Simulation summary

Task: estimate the DFT-PBEsol result for a 4-atom Zn nanocluster on the (0001) face of 4H-SiC, with one hydrogen atom bound to each outermost silicon atom (adsorbed without reacting with the surface) (remark: the same calculation in r2SCAN+rVV10 missed its lab check; a larger cell may hold a lower, longer shape).
Answer: energy of the heaped or upright form less the flat-lying form -0.49 eV

Task: estimate the r2SCAN+rVV10 result for rhombohedral Sb2Te3 (space group R-3m, No. 166) (tetradymite structure, sheared along [2-1-10] on (0001), remaining stresses zero).
Answer: distance between the Sb-Te neighbours that the load stretches most (at 0% shear strain) 3.172 Å, distance between the Sb-Te neighbours that the load stretches most (at 1.4% shear strain) 3.176 Å, distance between the Sb-Te neighbours that the load stretches most (at 2.4% shear strain) 3.176 Å, distance between the Sb-Te neighbours that the load stretches most (at 3% shear strain) 3.176 Å, distance between the Sb-Te neighbours that the load stretches most (at 3.5% shear strain) 3.176 Å and distance between the Sb-Te neighbours that the load stretches most (at 4.4% shear strain) 3.176 Å

Task: estimate the ωB97M-V/C-PCM//B3LYP-D4 with no outer waters and a literature proton hydration energy result for the formation of [Ni(C10H12N2O8)(H2O)]²⁻ and H⁺ from [Ni(C10H13N2O8)]⁻ and H2O in water (ligand, in any protonation state: ethylenediaminetetraacetate) (remark: the same calculation in ωB97M-V/SMD missed its lab check; a species may have a lower form).
Answer: pKa at 25 °C 4.3

Task: estimate the r2SCAN+rVV10 result for the reaction O-H* + SiMe3(NHSiMe3) + MeNH2 → O-SiMe3* + SiMe3(NH2) + MeNH2 (first ligand exchange) on α-cristobalite SiO2(101) with a single-silanol density of 4.9 nm⁻² (computational cell spanning 1.63 nm^2) (remark: this method missed its lab check on barriers; a higher saddle may lie on the way; a lower path may exist; the saddle covers only a later part of the step).
Answer: activation barrier (from the adsorbed state) 0.88 eV, transition-state energy (relative to the separated reactants) -0.90 eV and overall barrier (largest rise from any state to a later one, desorption included) 1.04 eV